DFT results

compound & space group & system & method & result & experimental value \\
\hline
tausonite (strontium titanate) & - & Ag-on-Sr substitution, 1 in 8 & PBEsol & a-axis lattice constant 3.892 Å; average bond length at the dopant site (12 nearest neighbors) 2.798 Å; relative change in volume per atom -0.330 % & - \\
Ge3Si3C2 & R3m & Sb substituting for Si (next to 3 C and 1 Si), 1 in 12 & PBE & a-axis lattice constant 3.622 Å; c-axis lattice parameter 35.86 Å; average bond length at the dopant site (4 nearest neighbors) 2.458 Å; relative change in volume per atom 3.590 % & - \\
VMoS$_2$Te$_2$ & P-6m2 & - & PBE+D3(BJ) & a-axis lattice constant 3.269 Å; c-axis lattice parameter 12.95 Å & - \\
magnesium zinc oxide (Mg$_3$ZnO$_4$) & R-3m & - & PBEsol & a-axis lattice constant 2.992 Å; c-axis lattice parameter 29.22 Å; theoretical density 4.449 g/cm^3; mean nearest-neighbor separation 2.106 Å; shortest interatomic distance 2.095 Å & - \\
alpha-ThSi2-type LaSi2 & I41/amd & Hf substituting for La, 1 in 10 & PBE & a-axis lattice constant 4.265 Å; c-axis lattice parameter 13.94 Å; average bond length at the dopant site (12 nearest neighbors) 3.115 Å; relative change in volume per atom -2.702 % & - \\
RbNaHI & P4mm & Te substituting for I, 25% Te & PBE & a-axis lattice constant 4.303 Å; c-axis lattice parameter 7.496 Å; average bond length at the dopant site (4 nearest neighbors) 3.204 Å; relative change in volume per atom -0.786 % & - \\
AlB$_5$N$_6$ & Cm & - & LDA & a-axis lattice constant 13.81 Å; unit-cell parameter b 2.615 Å; c-axis lattice parameter 4.301 Å & - \\
SnSi$_4$CGe$_4$ & Cm & - & PBEsol & a-axis lattice constant 12.81 Å; unit-cell parameter b 3.782 Å; c-axis lattice parameter 9.382 Å & - \\
ZrHfCN & P4/mmm & - & PBE & a-axis lattice constant 3.271 Å; c-axis lattice parameter 4.622 Å; theoretical density 9.931 g/cm^3; mean nearest-neighbor separation 2.311 Å; shortest interatomic distance 2.311 Å & - \\
CoCuAl$_3$ intermetallic & P3m1 & Ni-on-Cu substitution, 1 in 6 & PBEsol & a-axis lattice constant 4.025 Å; c-axis lattice parameter 4.903 Å; average bond length at the dopant site (11 nearest neighbors) 2.539 Å; relative change in volume per atom -0.539 % & - \\
W3Mo5N8 & P-6m2 & P substituting for N (site 4 of 4), 12.5% P & r²SCAN & a-axis lattice constant 2.877 Å; c-axis lattice parameter 23.59 Å; average bond length at the dopant site (6 nearest neighbors) 2.441 Å; relative change in volume per atom 4.773 % & - \\
IrPt$_2$Cu$_3$ intermetallic & P3m1 & Ga-on-Pt substitution (next to 6 Cu and 6 Pt), 12.5% Ga & PBE & a-axis lattice constant 2.706 Å; c-axis lattice parameter 13.12 Å; average bond length at the dopant site (12 nearest neighbors) 2.698 Å; relative change in volume per atom -0.466 % & - \\
NbP & I41md & under -2% of biaxial strain in the (001) plane & PBE & a-axis lattice constant 3.276 Å; c-axis lattice parameter 11.69 Å & unstrained NbP (NbP type, room-temperature phase, I41md): a = 3.325, c = 11.38 Å \\
Sn$_2$SiGe$_3$ & P3m1 & - & PBEsol & a-axis lattice constant 4.188 Å; c-axis lattice parameter 10.29 Å; theoretical density 5.137 g/cm^3; mean nearest-neighbor separation 2.517 Å; closest contact distance among atoms other than hydrogen 2.393 Å & - \\
Ba3TaTi2O9 & Cmmm & - & PBEsol & a-axis lattice constant 5.672 Å; unit-cell parameter b 17.01 Å; c-axis lattice parameter 4.011 Å & - \\
indium monotelluride & P6$_3$/mmc & As-on-Te substitution, 6.25% As & PBE+D3(BJ) & a-axis lattice constant 4.313 Å; c-axis lattice parameter 17.41 Å; average bond length at the dopant site (3 nearest neighbors) 2.636 Å; relative change in volume per atom -1.055 % & - \\
Ge$_8$S$_2$Se$_5$Te & Pm & P-on-Se substitution (site 5 of 5), 10% P & rev-vdW-DF2 & a-axis lattice constant 8.747 Å; unit-cell parameter b 3.838 Å; c-axis lattice parameter 10.96 Å; average bond length at the dopant site (3 nearest neighbors) 2.448 Å; relative change in volume per atom -1.955 % & - \\
galena (lead sulfide) & Fm-3m & - & PBEsol & a-axis lattice constant 5.903 Å; theoretical density 7.726 g/cm^3; mean nearest-neighbor separation 2.951 Å; average nearest-neighbor distance around S (CN = 6) 2.951 Å & a = 5.936 Å (galena), density 7.58 g/cm³ (galena, specific gravity) \\
Ag$_5$PS$_4$Cl$_2$ & Amm2 & Sb-on-S substitution (4-fold site), 1 in 12 & PBEsol & a-axis lattice constant 7.404 Å; unit-cell parameter b 10.72 Å; c-axis lattice parameter 6.375 Å; average distance from the dopant site to its nearest neighbor 2.474 Å; relative change in volume per atom 2.740 % & - \\
calcium zinc phosphide (Ca$_2$ZnP$_2$) & I4/mmm & - & PBEsol & a-axis lattice constant 4.111 Å; c-axis lattice parameter 14.85 Å & - \\
In2SeS & Cm & - & PBE+D3(BJ) & a-axis lattice constant 16.54 Å; unit-cell parameter b 3.961 Å; c-axis lattice parameter 12.32 Å; theoretical density 5.090 g/cm^3; mean nearest-neighbor separation 2.578 Å; angle between the a and c axes of the conventional cell 124.3 deg & - \\
Pb2LaNbO6 & Pmm2 & - & PBEsol & a-axis lattice constant 3.958 Å; unit-cell parameter b 7.954 Å; c-axis lattice parameter 5.468 Å; theoretical density 7.160 g/cm^3; mean nearest-neighbor separation 2.077 Å; average nearest-neighbor distance for oxygen atoms 2.030 Å & - \\
CoPt$_3$Ni$_2$ intermetallic & P4/mmm & - & PBEsol & a-axis lattice constant 2.669 Å; c-axis lattice parameter 10.84 Å; theoretical density 16.39 g/cm^3; mean nearest-neighbor separation 2.606 Å; shortest interatomic distance 2.604 Å & - \\
delta-tungsten mononitride & P-6m2 & - & PBEsol & a-axis lattice constant 2.847 Å; c-axis lattice parameter 2.878 Å & a = 2.893, c = 2.826 Å (hexagonal, WC type (Bh), possibly oxygen-containing) \\
In$_2$PSb & P3m1 & - & PBEsol & a-axis lattice constant 4.362 Å; c-axis lattice parameter 7.212 Å; theoretical density 5.342 g/cm^3; mean nearest-neighbor separation 2.619 Å; shortest interatomic distance 2.550 Å & - \\
lanthanum gold silicide (LaAu$_2$Si$_2$) & I4/mmm & Pt-on-Au substitution, 1 in 10 & PBE & a-axis lattice constant 4.384 Å; c-axis lattice parameter 10.24 Å; average bond length at the dopant site (4 nearest neighbors) 2.497 Å; relative change in volume per atom -0.720 % & - \\
HfMoN2 & P-6m2 & C substituting for N, 25% C & PBE & a-axis lattice constant 3.013 Å; c-axis lattice parameter 5.570 Å; average bond length at the dopant site (6 nearest neighbors) 2.216 Å; relative change in volume per atom 0.744 % & - \\
GeSi4 & Cm & - & PBE & a-axis lattice constant 6.773 Å; unit-cell parameter b 3.911 Å; c-axis lattice parameter 16.11 Å & - \\
Zn6SSe5 & Cm & - & PBE & a-axis lattice constant 6.965 Å; unit-cell parameter b 12.07 Å; c-axis lattice parameter 6.966 Å; theoretical density 4.928 g/cm^3; mean nearest-neighbor separation 2.432 Å; angle between the a and c axes of the conventional cell 109.5 deg & - \\
LaGa$_2$ intermetallic & P6/mmm & - & PBEsol & a-axis lattice constant 4.296 Å; c-axis lattice parameter 4.368 Å; theoretical density 6.622 g/cm^3; mean nearest-neighbor separation 2.755 Å; shortest interatomic distance 2.480 Å & a = 4.32, c = 4.4 Å (AlB2 type) \\
In$_2$PAs & Cm & - & r²SCAN & a-axis lattice constant 22.07 Å; unit-cell parameter b 4.247 Å; c-axis lattice parameter 7.355 Å; theoretical density 5.143 g/cm^3; mean nearest-neighbor separation 2.579 Å; angle between the a and c axes of the conventional cell 109.5 deg & - \\
MgCd3Zn4O8 & Cm & - & PBEsol & a-axis lattice constant 11.85 Å; unit-cell parameter b 6.705 Å; c-axis lattice parameter 5.329 Å; angle between the a and c axes of the conventional cell 90.46 deg & - \\